With r2SCAN+rVV10, we obtain for the (211) facet of cubic CoSbS (P213, cubic) (non-spin-polarized) (remark: may be polar) a γ_surf of 1.5 J m⁻².
Calculations on the (11-2) facet of monoclinic Ca5Hg7O12 (C2/c, monoclinic) with r²SCAN yield a γ_surf of 0.6 J m⁻².
With r²SCAN, we obtain for the (010) facet of orthorhombic Li4Nd3Ge4 (Immm, orthorhombic) a γ_surf of 1.1 J m⁻².
With GGA-PBEsol, we obtain for the (24-61) facet of rhombohedral V3W (R-3m, rhombohedral) a γ_surf of 3.2 J m⁻².
Calculations on the (210) facet of cubic Cs4SiTe4 (P-43n, cubic) with r2SCAN+rVV10 yield a γ_surf of 0.3 J m⁻².
With r²SCAN, we obtain for the (01-15) surface of Si4BC4P (R3m) (remark: may be polar) a γ_surf of 3.5 J m⁻².
With r2SCAN+rVV10, we obtain for the (101) surface of InAl4N5 (P21) a γ_surf of 2.4 J m⁻².
Calculations on the (100) facet of half-Heusler HfRhBi with r2SCAN+rVV10 (remark: may be polar) yield a γ_surf of 2.0 J m⁻².
Calculations on the (131) surface of Lu2Sc4SiS5 (Cm) with r²SCAN yield a γ_surf of 0.7 J m⁻².
With r²SCAN, we obtain for the (111) facet of tetragonal TaWSi4 (P4/mmm, tetragonal) a γ_surf of 2.6 J m⁻².
With r²SCAN, we obtain for the (211) facet of cubic Ni6SiO8 (Fm-3m, cubic) a γ_surf of 2.0 J m⁻².
Calculations on the (010) facet of monoclinic Ag2Ge2Sb2Se5S (Pc, monoclinic) with r²SCAN yield a γ_surf of 0.2 J m⁻².
With r2SCAN+rVV10, we obtain for the (001) surface of Ag3Mg2AuGe2Te8 (P-4) a γ_surf of 0.4 J m⁻².
With r²SCAN, we obtain for the (201) facet of monoclinic In3Se2S2 (C2/m, monoclinic) a γ_surf of 0.2 J m⁻².
With r²SCAN, we obtain for the (100) facet of cubic LiNi3O4 (Pm-3m, cubic) a γ_surf of 0.8 J m⁻².
Calculations on the (100) facet of cubic Sc4Pt4Sb3Te (P-43m, cubic) with r²SCAN yield a γ_surf of 1.1 J m⁻².
Calculations on the (110) facet of monoclinic Co5In11 (P2/m, monoclinic) with r²SCAN yield a γ_surf of 0.8 J m⁻².
With r²SCAN, we obtain for the (101) surface of Ni2V8O15 (C2/c) a γ_surf of 1.3 J m⁻².
With r²SCAN, we obtain for the (110) facet of cubic PoO2 (Pa-3, cubic) a γ_surf of 0.5 J m⁻².
With r²SCAN, we obtain for the (110) surface of Co4Be3Si (Im-3m) (no spin) a γ_surf of 3.0 J m⁻².
With r2SCAN+U, we obtain for the (2-1-12) surface of PtHfTiO6 (P312) a γ_surf of 1.6 J m⁻².
Calculations on the (101) facet of tetragonal NaCu2AsSe4 (I-42m, tetragonal) with r²SCAN yield a γ_surf of 0.2 J m⁻².
Calculations on the (001) facet of tetragonal Sn2Ge (P42/ncm, tetragonal) with r²SCAN yield a γ_surf of 0.6 J m⁻².
With r²SCAN, we obtain for the (111) facet of tetragonal LiCaO (P4/nmm, tetragonal) a γ_surf of 0.7 J m⁻².
With r²SCAN, we obtain for the (103) facet of tetragonal Os3Al2Ge2Si (P-4n2, tetragonal) (remark: may be polar) a γ_surf of 2.0 J m⁻².
With r2SCAN+rVV10, we obtain for the (11-20) facet of rhombohedral Al5BiSb4 (R3m, rhombohedral) a γ_surf of 0.7 J m⁻².
Calculations on the (103) surface of C11b NbSi2 (I4/mmm) with r²SCAN yield a γ_surf of 1.8 J m⁻².
Calculations on the (102) facet of tetragonal BaPt2Be2 (I4/mmm, tetragonal) with r²SCAN yield a γ_surf of 1.1 J m⁻².
With r2SCAN+rVV10, we obtain for the (0001) facet of hexagonal WSe2 (P63/mmc, hexagonal) a γ_surf of 0.2 J m⁻².
Calculations on the (221) facet of cubic Ca8Pd7Ag (Pm-3m, cubic) with GGA-PBEsol yield a γ_surf of 0.9 J m⁻².
Calculations on the (041) facet of orthorhombic Li2MgGe3 (Cmcm, orthorhombic) with r2SCAN+rVV10 (remark: perhaps lowered by a distortion) yield a γ_surf of 0.8 J m⁻².
With r²SCAN, we obtain for the (001) facet of monoclinic Ga2Nb4O13 (C2/m, monoclinic) a γ_surf of 0.8 J m⁻².